Computed values

[vdW-DF2] Tl₃VSe₂S₂ in No. 42: formation energy = -0.76 eV per atom
[PET-OMat-S (machine-learned potential)] AgCuTlInTe4 in I-4: formation energy = -0.21 eV per atom
[GGA-PBEsol] Mg₂YBiO₆ in No. 146: mean electron effective mass = 0.47 electron masses
[GGA-PBEsol] MgCd₃SeTe₃ in No. 160, shear strain of +2.4% between the [112̄0] and [0001] directions: energy relative to the unstrained cell = 0.700 meV/atom, shear stress = 0.290 GPa
[PET-OMat-S (machine-learned potential)] HfFe5 in F-43m (remark: without LO-TO splitting): highest zone-center phonon frequency = 388 cm⁻¹
[GGA-PBEsol] Al₃NPSb in No. 8 (remark: doubtful: it relaxed to a cell whose proportions differ from the given one's by over 8%): volume = 18.2 Å³ per atom
[HSE] Co₈N in No. 225, shear strain of +3% between the [001] and [110] directions: theoretical band gap = 0.00 eV
[rev-vdW-DF2] ZrNbGe₂Sb₂ in No. 99: elastic constant C33 = 215.6 GPa, elastic constant C44 = 76.08 GPa, Poisson's ratio (Hill average) = 0.208, longitudinal speed of sound in a polycrystal = 5.190 km/s, transverse speed of sound in a polycrystal = 3.150 km/s, elastic Debye temperature = 377.1 K
[r²SCAN] Zr₇Au in No. 123: density of states within about 0.2 eV of the Fermi level = 1.224 states/eV per atom
[rVV10] PoS₂ in No. 2: volume = 27.2 Å³ per atom
[HSE] FrScTe₂ in No. 194: lowest optical phonon at the zone centre (negative if imaginary) = 28.85 cm⁻¹
[r²SCAN] L12 ScIr₃: volume = 15.0 Å³ per atom
[HSE] ordered InP₀.₇₅As₀.₂₅ in No. 215, lattice fixed to that of In₄P₃Sb: theoretical smallest direct gap = 0.811 eV
[PET-OMat-S (machine-learned potential)] Cu2ZnCl4 in I-42m: bulk modulus = 22 GPa
[TM] Ir3RhIn4 in Im-3m: density of states within about 0.4 eV of the Fermi level = 0.489 states/eV per atom
[GGA-PBEsol] Sr2Au4ZnAgAl4 in C2/m, at 1 GPa: lowest optical phonon at the zone centre (negative if imaginary) = 43.86 cm⁻¹